{"compound": "hydroxylated (0001) surface of wurtzite-type ZnO, bearing 5.6 bridging OH groups per square nanometre", "system": "reaction O-H* + SnMe(NMe2)3 → O-SnMe(NMe2)2* + HNMe2 (first ligand exchange), 1.08 nm² simulation cell", "method": "r2SCAN+rVV10", "remark": "the polar slab has an unscreened field", "length of the new Sn-O bond in the product [Å]": 2.14}
{"compound": "amorphous phase of InGaZnO₄ (3 K/ps quench)", "system": "Ga atom (bonded to 5 O; to 4 O without the defect; 2.34 Å from the defect) at interstitial H (charge +1; as a hydroxyl; nearest metals Ga at 2.3 Å, Ga at 2.7 Å, In at 2.8 Å, Zn at 2.9 Å and In at 3.0 Å)", "method": "r²SCAN", "remark": "such values missed their lab check; a learned potential made the glass; includes a lasting rearrangement of the glass", "quadrupole coupling C_Q of ⁷¹Ga [MHz]": -16.5, "field-gradient asymmetry η": 0.57}
{"compound": "cadmium–osmium neutral-atom pair in isolation", "system": "lowest unrestricted SCF solution located", "method": "scalar-relativistic r2SCAN", "net number of unpaired spins (0.4 Å apart)": 4, "net number of unpaired spins (0.45 Å apart)": 2, "net number of unpaired spins (0.7 Å apart)": 0.00, "net number of unpaired spins (0.8 Å apart)": 2, "net number of unpaired spins (0.9 Å apart)": 2, "net number of unpaired spins (1 Å apart)": 2}
{"compound": "unsupported 6-cation-layer slab model of the rutile (P42/mnm) TiO₂ (100) surface", "system": "pristine surfaces, 2D lattice optimized, areas of the initial as-cut cell", "method": "r2SCAN+rVV10", "remark": "not checked against measurements; these methods wrongly put other TiO2 phases below rutile", "energy relative to the bulk rutile (P42/mnm) phase [meV per cation]": 321.1}
{"compound": "amorphous indium gallium zinc oxide with an atomic ratio of In:Ga:Zn = 4:2:3", "system": "O atom (bonded to 4 Zn; 2.75 Å from the defect) at an O vacancy holding one H (charge -1; as H on metal; the missing O was bonded to 1 In, 1 Ga and 2 Zn; nearest metals Zn at 1.6 Å, In at 2.0 Å, In at 2.2 Å, Zn at 2.3 Å and Ga at 3.0 Å)", "method": "r²SCAN", "remark": "not checked against measurements; a learned potential made the glass; it may ionize in a larger cell; metals trap two of the electrons, and in HSE06 such forms are almost never as stable as charge +1; without the cell's charged background, about 0.2 eV higher per unit of positive charge; with the core hole its sign may differ", "initial-state O 1s binding-energy shift (relative to its element's mean in the defect-free film) [eV]": -0.01, "initial-state O 1s binding-energy shift (relative to the same atom without the defect) [eV]": -0.16}
{"compound": "a vacancy of S in free-standing monolayer MoS2 (2H) under 4% biaxial tension", "method": "dielectric-dependent range-separated hybrid r2SCAN", "remark": "such values missed their lab check", "transition level above valence band (+1/0) [eV]": -0.26, "transition level below conduction band (+1/0) [eV]": 2.02, "transition level relative to the vacuum level (+1/0) [eV]": -6.62, "transition level above valence band (0/-1) [eV]": 1.33, "transition level below conduction band (0/-1) [eV]": 0.43, "transition level relative to the vacuum level (0/-1) [eV]": -5.04}
{"compound": "Si(100)-(2×1) surface with every surface dimer terminated by one Cl per atom", "system": "etch step (*Si)SiCl3 → *SiCl + SiCl2(g) (SiCl2 leaving; once the site has reacted with 2 HCl), in-plane supercell area: 1.18 nm2", "method": "r2SCAN+rVV10", "remark": "this method missed its lab check on desorption; includes the strain of a crowded layer", "reaction energy (to the separated products) [eV]": 1.40, "desorption energy of the gaseous product [eV]": 0.39}
{"compound": "gas-phase reaction VCl3(NH2) → VCl3 + NH2", "method": "a collision-limit estimate on PBE0-D3(BJ)", "remark": "not checked against measurements", "log10 of an upper bound on the high-pressure rate constant in s⁻¹ (200 °C)": -12.6, "log10 of an upper bound on the high-pressure rate constant in s⁻¹ (300 °C)": -7.3, "log10 of an upper bound on the high-pressure rate constant in s⁻¹ (400 °C)": -3.7}
{"compound": "interstitial O near the interface of HfO2/SiO2 on Si(001)", "system": "0.6 Å into the Si from interface 1, the upper (001) face of Si against SiO2, bonded to 2 Si at charge 0, bonded to 2 Si at charge -2", "method": "HSE", "remark": "one site in one model; one charge is only metastable; not converged with the cell's size; this method missed its lab check", "transition level above valence band of Si (0/-2) [eV]": 2.57, "transition level below conduction band of Si (0/-2) [eV]": -1.45, "transition level above valence band of amorphous SiO2 (0/-2) [eV]": 6.53, "transition level below conduction band of amorphous SiO2 (0/-2) [eV]": 0.94, "transition level above valence band of amorphous HfO2 (0/-2) [eV]": 5.77, "transition level below conduction band of amorphous HfO2 (0/-2) [eV]": -0.22}
{"compound": "the reaction CH3CH* → CH2CH* + H* on N/Ti-terminated TiN(100)", "method": "rev-vdW-DF2", "C-H distance in the transition state (breaking bond) [Å]": 1.74, "magnitude of the transition state's imaginary frequency (rigid slab) [cm-1]": 535, "net Bader charge on the adsorbate in the transition state [e]": -0.86, "zero-point correction to the forward barrier [eV]": -0.16}
{"compound": "reaction Rh(PF3)* → Rh* + PF3* on Si-terminated MnP-type RhSi(011) (axes b < a < c)", "method": "r2SCAN+rVV10//rev-vdW-DF2", "remark": "this method puts whole depositions too far uphill", "reaction energy (each species adsorbed separately) [eV]": 0.76}
{"compound": "gas-phase dissociation WOF4(AsH3)⁻ → WF4(AsH3)⁻ (as loosely held pieces) + O", "method": "ωB97M-V//ωB97X-D3(BJ)", "remark": "not checked against measurements; far from the other functionals", "dissociation energy at 0 K [eV]": 7.27}
{"compound": "HfO₂(-111) (monoclinic, hydroxylated, 2.3 terminal OH nm⁻² + 2.3 bridging OH nm⁻²)", "system": "Cl atom (in Cl3Si; bonded to Si, and to Hf of the surface; one of 2 alike) of reacted SiCl4 (split into Cl3Si (on Hf and O) and Cl (on Hf)), surface concentration Γ = 0.76 nm⁻²", "method": "r2SCAN+rVV10", "remark": "other products may be lower", "bond length Cl-Si [Å]": 2.15, "bond length Cl-Hf (to the surface) [Å]": 2.76, "height above the adsorbate-free surface's top heavy atom [Å]": 0.9}
{"compound": "nitrided SiO₂ film on a 4H-SiC(11-20) substrate", "system": "mean line of the regular C atoms inside the 4H-SiC in a stack", "method": "r2SCAN ΔSCF on HSE06 geometries", "remark": "one small model of the interface", "core-level C 1s binding energy (from the valence band maximum of 4H-SiC, calibrated to one measured line) [eV]": 281.80}
{"compound": "Al1 Co1", "space_group": "Pm-3m", "system": "isolated [110] nanowire with a diameter of 0.85 nm, made, modeled as a periodic Al₁₀Co₁₀ cell of 20 atoms", "method": "GGA-PBEsol", "density of states at the Fermi level [states/(eV atom)]": 1.01}
{"compound": "Ru", "space_group": "P6₃/mmc", "system": "C atom adsorption on the (0001) surface, unreconstructed vicinal (01-19) surface with alternating A and B steps, mean terrace width 10.5 Å, C in an hcp site at the close-packed B step (triangular microfacet), bound to 1 step-edge and 2 terrace Ru atoms, one C per 8.1 Å of step length", "method": "GGA-PBEsol", "remark": "converged only to about 0.04 eV", "change in the work function from the clean surface's [eV]": 0.10}
{"compound": "Ge at the coincidence interface of Cu(111) with Ru(0001)", "system": "substituting on the most open Cu site, one solute atom per 0.72 nm², matched at 13:12 surface cells, rotated by 16.1°, Ru strained by -2.7% and -2.7%", "method": "r²SCAN", "remark": "not checked against measurements; an idealized interface, with no sites tried inside the Ru", "segregation energy from a substitutional site in bulk Cu (negative if bound) [eV]": -0.34}
{"compound": "N at the Rh(111)/TiN(111) coincidence interface with Ti-terminated TiN", "system": "1 solute per 1.00 nm², 16:13 surface unit cell match, twist angle 13.9°, TiN strain -0.4% and -0.4%", "method": "GGA-PBEsol", "remark": "not checked against measurements; an idealized interface, with no sites tried inside the TiN", "segregation energy from an interstitial site in bulk Rh (negative if bound) (most stable site) [eV]": -2.03}
{"compound": "substitutional N on the O site in amorphous In-Zn-O (In:Zn = 1:1)", "system": "O site with Zn–O = 1.93 Å and In–O = 2.11, 2.13, 2.62 Å before defect formation", "method": "HISS", "remark": "a learned potential made the glass; not checked against measurements, and a related check on crystals missed; one site in one model", "transition level below conduction band (+1/-1) [eV]": 1.08, "transition level above valence band (+1/-1) [eV]": 1.67}
{"compound": "bare (111)-oriented copper surface", "system": "surface Cu atom (bonded to 9 Cu, and to N of the adsorbate; 0.1 Å above the adsorbate-free surface's top heavy atom) beside reacted N2O (split into N2 (on Cu) and O (on Cu)), surface concentration Γ = 1.14 nm⁻²", "method": "RPBE ΔSCF on r2SCAN+rVV10 geometries", "remark": "other products may be lower", "core-level Cu 2p3/2 binding energy (from the Fermi level, calibrated to one measured line) [eV]": 932.84, "core-level Cu 2p3/2 binding-energy shift (relative to the substrate's own line) [eV]": 0.03}
{"compound": "wurtzite Zn0.67Mg0.33O with Se on 2.08% of the anion sites", "system": "stress-free, one quasi-random Zn32Mg16O47Se cell", "method": "HSE", "remark": "the same calculation in r2SCAN+rVV10 missed its lab check", "optical permittivity perpendicular to c": 3.41, "optical permittivity along c": 3.47}
{"compound": "O-deficient, Ca-doped monoclinic ZrO₂ (P21/c), 3.12% of cation sites holding Ca and 1.56% of O sites empty for charge neutrality", "system": "Zr₃₁CaO₆₃ SQS supercell, one configuration, matched to the polar phase's (111) plane at +2% biaxial strain, own lowest-energy orientation", "method": "r2SCAN+rVV10", "remark": "not checked against measurements", "energy relative to the polar Pca21 film [meV per formula unit]": -7.9}
{"compound": "a-Al₂O₃ with 7.2 surface OH sites per nm²", "system": "band of the bend of OH bonded to Al (mixed with the Al-O stretch of OH bonded to Al; the higher in wavenumber of 2 such; 2 modes per cell), slab model with a cell area of 1.1 nm²", "method": "r2SCAN+rVV10", "remark": "such values missed their lab check in r2SCAN+rVV10; one small patch, and a learned potential made the glass", "harmonic wavenumber of the band's lowest mode [cm-1]": 729, "harmonic wavenumber of the band's highest mode [cm-1]": 754}
{"compound": "alpha-quartz SiO2", "space_group": "P3221", "system": "interstitial Li, net spin 1 μB at charge 0 and 0 μB at charge -1", "method": "DD-r2SCAN", "remark": "one charge is never the lowest (negative U); such values missed their lab check", "vertical photoionization energy (electron release from charge -1) [eV]": 4.89, "vertical emission energy if radiative (hole capture at charge -1) [eV]": 5.69}
{"compound": "N in place of one W atom in the top plane of the W(100) surface", "system": "N relaxes off the site", "method": "RPBE on rescaled rev-vdW-DF2 geometries", "remark": "the same calculation in rev-vdW-DF2 missed its lab check on pure metals; metastable, as the impurity lies over 1 eV lower away from the site", "substitution energy (N taken from gaseous NH3 minus 3/2 H2, W returned to solid W) [eV]": 0.16, "segregation energy (from the like site 4.6 Å deep, negative if this site is favored) [eV]": -3.13}
{"compound": "oxygen interstitial (O_i) in amorphous Ga-Zn oxide with Ga:Zn = 2:1", "system": "where, in charge state 0, a peroxide bond joins an O lying 1.94 and 1.96 Å from two Ga atoms to an O lying 1.89 Å from Ga and 2.33 Å from Zn", "method": "HISS", "remark": "a learned potential made the glass; not checked against measurements, and a related check on crystals missed; a single hole may be bound too weakly; one site in one model", "effective correlation energy U [eV]": -0.13}
{"compound": "β-Ga2O3 (C2/m) with W on 2.5% of the Ga sites (9.5×10²⁰ cm⁻³)", "system": "periodic array of neutral dopants, site beside 6 O, at the undoped r2SCAN lattice, no spin-orbit coupling", "method": "TASK on r2SCAN geometries", "remark": "not checked against measurements", "mean energy of the minority-spin W d level in the conduction band (above the valence band edge) [eV]": 7.20, "bottom of the minority-spin W d level in the conduction band (above the valence band edge) [eV]": 6.92, "top of the minority-spin W d level in the conduction band (above the valence band edge) [eV]": 7.54, "filling of the minority-spin W d level in the conduction band [%]": 0.0, "share on W of the minority-spin W d level in the conduction band [%]": 52}
{"compound": "CH₃Cl on the Si/Ti-terminated C54 TiSi₂(131) surface (a < b < c setting)", "method": "rev-vdW-DF2", "remark": "this method missed its lab check", "adsorption energy (negative if bound) [eV]": -0.94, "formation energy (against CH4(g), HCl(g) and H2(g)) [eV]": -0.09}
{"compound": "gaseous Si2H4", "system": "name: disilene", "method": "binary-encounter-Bethe (BEB) theory on Hartree-Fock orbitals with an ωB97M-V threshold", "remark": "not checked against measurements", "electron energy at the peak of the ionization cross section [eV]": 53}
{"compound": "amorphous indium gallium zinc oxide with an atomic ratio of In:Ga:Zn = 5:1:3", "system": "O atom (neighbours Ga at 1.86 Å (which has 4 O), Zn at 1.96 Å (4 O), In at 2.22 Å (6 O), In at 2.41 Å (6 O)), pristine structure from quench run 4, 1 eV line broadening, absolute energy scale set by the measured peak of ZnO", "method": "r2SCAN with half a core hole", "remark": "not checked against measurements; a learned potential made the glass", "peak cross-section of the O K-edge absorption (1st of 3 peaks) [Mb]": 0.99, "peak cross-section of the O K-edge absorption (2nd of 3 peaks) [Mb]": 1.33, "peak cross-section of the O K-edge absorption (3rd of 3 peaks) [Mb]": 0.41}
{"compound": "Al(CH₃)₂F* on Rh(211)", "method": "RPBE//rev-vdW-DF2", "remark": "the same calculation in rev-vdW-DF2 missed its lab check on binding energies; some starts fell apart, so it may be short-lived", "harmonic free energy of adsorption at 10 Pa (200 °C) [eV]": 0.02, "harmonic free energy of adsorption at 10 Pa (300 °C) [eV]": 0.29, "harmonic free energy of adsorption at 10 Pa (400 °C) [eV]": 0.55}
{"compound": "the reaction SiIOCH(CH2N(CH3)2)(CH3)* → dmap* + SiI* on Si-terminated NiSi2(111)", "system": "dmap: 1-dimethylamino-2-propoxide", "method": "rev-vdW-DF2", "O-Si distance in the transition state (breaking bond) [Å]": 2.43, "magnitude of the transition state's imaginary frequency (rigid slab) [cm-1]": 119, "net Bader charge on the adsorbate in the transition state [e]": -0.79, "zero-point correction to the forward barrier [eV]": -0.02}